Within a fit to the RPA's screening (on r2SCAN's bands), wurtzite-stannite Cu$_{2}$HgGeS$_{4}$ is found to have a range-separation parameter μ of 1.26 Å⁻¹.

Within a fit to the RPA's screening (on r2SCAN's bands), HfS2 (P-3m1) is found to have a range-separation parameter μ of 1.27 Å⁻¹.

Within a fit to the RPA's screening (on r2SCAN's bands), Cu2MgSiTe4 (I-42m) is found to have a range-separation parameter μ of 1.16 Å⁻¹.

Within a fit to the RPA's screening (on r2SCAN's bands), AgIn$_{5}$Se$_{8}$ (No. 111) is found to have a range-separation parameter μ of 1.17 Å⁻¹.

InAl2P3 (Cc) was studied in a fit to the RPA's screening (on r2SCAN's bands), where its range-separation parameter μ equals 1.21 Å⁻¹.

CdGa$_{4}$Sb$_{4}$S (No. 160) was studied in a fit to the RPA's screening (on r2SCAN's bands), where its range-separation parameter μ equals 1.15 Å⁻¹.

Within a fit to the RPA's screening (on r2SCAN's bands), As$_{2}$S$_{5}$ (No. 43) is found to have a range-separation parameter μ of 1.13 Å⁻¹.

Nd$_{3}$Ga$_{5}$SiO$_{14}$ (No. 143) was studied in a fit to the RPA's screening (on r2SCAN's bands), where its range-separation parameter μ equals 1.41 Å⁻¹.

Within a fit to the RPA's screening (on r2SCAN's bands), Al$_{2}$TeS$_{2}$ (No. 109) is found to have a range-separation parameter μ of 1.19 Å⁻¹.

Within a fit to the RPA's screening (on r2SCAN's bands), KCu$_{2}$VS$_{4}$ (No. 40) is found to have a range-separation parameter μ of 1.25 Å⁻¹.

Within a fit to the RPA's screening (on r2SCAN's bands), Li$_{2}$Sn$_{2}$Se$_{3}$ (No. 15) is found to have a range-separation parameter μ of 1.13 Å⁻¹.

Within a fit to the RPA's screening (on r2SCAN's bands), zircon (ZrSiO$_{4}$) is found to have a range-separation parameter μ of 1.46 Å⁻¹.

Within a fit to the RPA's screening (on r2SCAN's bands), BiTaO$_{4}$ (No. 2) is found to have a range-separation parameter μ of 1.35 Å⁻¹.

chalcopyrite MgGeP$_{2}$ was studied in a fit to the RPA's screening (on r2SCAN's bands), where its range-separation parameter μ equals 1.19 Å⁻¹.

CdSnF$_{6}$ (No. 148) was studied in a fit to the RPA's screening (on r2SCAN's bands), where its range-separation parameter μ equals 1.41 Å⁻¹.

CaO$_{2}$ (No. 139) was studied in a fit to the RPA's screening (on r2SCAN's bands), where its range-separation parameter μ equals 1.49 Å⁻¹.

Sc$_{2}$(CN$_{2}$)$_{3}$ (No. 167) was studied in a fit to the RPA's screening (on r2SCAN's bands), where its range-separation parameter μ equals 1.29 Å⁻¹.

BaSrPb$_{2}$O$_{6}$ (No. 31) was studied in a fit to the RPA's screening (on r2SCAN's bands), where its range-separation parameter μ equals 1.32 Å⁻¹.

GaAl$_{3}$N$_{4}$ (No. 8) was studied in a fit to the RPA's screening (on r2SCAN's bands), where its range-separation parameter μ equals 1.40 Å⁻¹.

In$_{2}$AlP$_{3}$ (No. 119) was studied in a fit to the RPA's screening (on r2SCAN's bands), where its range-separation parameter μ equals 1.20 Å⁻¹.

Within a fit to the RPA's screening (on r2SCAN's bands), Ca$_{3}$Nb$_{6}$O$_{11}$ (No. 164) is found to have a range-separation parameter μ of 1.41 Å⁻¹.

Within a fit to the RPA's screening (on r2SCAN's bands), Sr2CaAlO4F (Fmmm) is found to have a range-separation parameter μ of 1.43 Å⁻¹.

Mg2Si (Fm-3m) was studied in a fit to the RPA's screening (on r2SCAN's bands), where its range-separation parameter μ equals 1.13 Å⁻¹.

Y2BeO4 (Pnma) was studied in a fit to the RPA's screening (on r2SCAN's bands), where its range-separation parameter μ equals 1.40 Å⁻¹.

defect chalcopyrite ZnGa$_{2}$Se$_{4}$ was studied in a fit to the RPA's screening (on r2SCAN's bands), where its range-separation parameter μ equals 1.21 Å⁻¹.

Mg$_{3}$CdS$_{4}$ (No. 215) was studied in a fit to the RPA's screening (on r2SCAN's bands), where its range-separation parameter μ equals 1.21 Å⁻¹.

Within a fit to the RPA's screening (on r2SCAN's bands), SrMg$_{3}$GeN$_{4}$ (No. 8) is found to have a range-separation parameter μ of 1.33 Å⁻¹.

Ag$_{2}$BeSiTe$_{4}$ (No. 121) was studied in a fit to the RPA's screening (on r2SCAN's bands), where its range-separation parameter μ equals 1.18 Å⁻¹.

Sr$_{3}$Al$_{3}$Ge$_{2}$SbO$_{14}$ (No. 150) was studied in a fit to the RPA's screening (on r2SCAN's bands), where its range-separation parameter μ equals 1.40 Å⁻¹.

Cd2ZnTe3 (Cc) was studied in a fit to the RPA's screening (on r2SCAN's bands), where its range-separation parameter μ equals 1.14 Å⁻¹.

Within a fit to the RPA's screening (on r2SCAN's bands), rock-salt SrO (No. 225) is found to have a range-separation parameter μ of 1.39 Å⁻¹.